Simulation summary

A neutral Mg vacancy defect (VMg) (next to 6 Ga and 6 Mg) in Mg2Ga (R32, No. 155) (gallium-rich, 24 atoms/cell) was studied in r²SCAN (remark: doubtful), where its E_form equals 0.21 eV.
Within PET-OMat-S (machine-learned potential), P substituting for S (PS) in a sheet of MoSSe (1 out of 12) is found to have a substitution energy of 1.27 eV.
Within HSE06, Heusler TbPd2Sn (1 1 0) (4.7 Å thick) is found to have a density of states within about 0.2 eV of the Fermi energy of 0.463 states/eV per atom, a spin polarization ratio near the Fermi energy of 9.51 % and a largest on-site spin moment of 6.055 μB.
Pd3NiZn2 (0 1 0) (Cmmm, No. 65) (19.0 Å thick) was studied in HSE06 (remark: doubtful: it includes the strain energy of another functional's geometry), where its surface energy per unit area equals 1.28 J/m2.